With DFT (LDA), we obtain for Sc$_2$SbBi [No. 194] a softest optical mode frequency at q = 0 (negative if unstable) of 59.97 cm⁻¹.

With DFT (PBEsol), we obtain for Ti$_6$PtGa [No. 200] a softest optical mode frequency at q = 0 (negative if unstable) of 121.4 cm⁻¹, an electron-phonon coupling parameter of 0.683 and an electronic MFP λ$_e$ (T = 300 K) of 1.611 nm.

Calculations on Ga$_3$AlP$_2$N$_2$ [No. 38] with DFT (r2SCAN) yield a softest optical mode frequency at q = 0 (negative if unstable) of 103.2 cm⁻¹.

Calculations on PbCl$_2$ [No. 11] (+1.5% biaxial strain in the (100) plane) with hybrid DFT (HSE06) yield a softest optical mode frequency at q = 0 (negative if unstable) of 31.86 cm⁻¹.